First-principles data

- Nb in Im-3m, cubic, sheared along [1-10] on (110), cell otherwise free to relax: RPBE (remark: the same calculation in r2SCAN missed its lab check; in r2SCAN an instability sets in before the peak) theoretical strength in shear τth (first local maximum of the Cauchy stress) 8.71 GPa
- CaO in Fm-3m, cubic, sheared along [1-10] on (110), cell otherwise free to relax: HSE06 on r2SCAN geometries (remark: the same calculation in r2SCAN missed its lab check; in r2SCAN an instability sets in before the peak) theoretical strength in shear τth (estimated at the strain of the r²SCAN stress peak) 11.4 GPa
- PtCoO2 in R-3m, rhombohedral, delafossite structure, in shear on (0001) along [0-110], other stresses relaxed: RPBE (remark: the same calculation in r2SCAN missed its lab check) theoretical strength in shear τth (first local maximum of the Cauchy stress) 27.8 GPa
- GaSb in F-43m, cubic, (111)[11-2] shear superimposed on a constant hydrostatic tensile stress of 2 GPa, other stress components relaxed, stress and strain relative to the hydrostatic state: RPBE (remark: not checked against measurements) theoretical strength in shear τth (first local maximum of the Cauchy stress) 3.58 GPa, engineering shear strain γm corresponding to the stress maximum 35 %
- LiF in Fm-3m, cubic, sheared along [11-2] on (111), cell otherwise free to relax: RPBE (remark: the same calculation in r2SCAN missed its lab check; in r2SCAN an instability sets in before the peak) theoretical strength in shear τth (first local maximum of the Cauchy stress) 6.62 GPa
- AlN in P63mc, hexagonal, ordered alloy with yttrium at a site fraction x = 1/4 on the aluminum sublattice, wurtzite-derived Al3YN4 cell in P3m1, no net charge, (0001) planes fully occupied by yttrium, shear loading along [-12-10] on (10-10), relaxed so that only the applied shear stress remains: RPBE (remark: not checked against measurements; the cell distorts with no load, and only one orientation of that was followed; a plane has slipped, so the cell is no longer wurtzite; earlier instabilities weren't tested) theoretical strength in shear τth (first local maximum of the Cauchy stress) 13.2 GPa, engineering shear strain γm corresponding to the stress maximum 21 %, change in ideal shear strength relative to the pure host -26.8 %
- VN in Fm-3m, cubic, sheared along [1-10] on (110), cell otherwise free to relax: PBEsol (remark: the same calculation in r2SCAN missed its lab check; in r2SCAN the structure is unstable, or nearly so, even before it's strained; earlier instabilities weren't tested) theoretical strength in shear τth (first local maximum of the Cauchy stress) 30.9 GPa
- CuI in F-43m, cubic, sheared along [11-2] on (111), cell otherwise free to relax: HSE06 on r2SCAN geometries (remark: the same calculation in r2SCAN missed its lab check; another distortion may set in much earlier) theoretical strength in shear τth (estimated at the strain of the r²SCAN stress peak) 2.21 GPa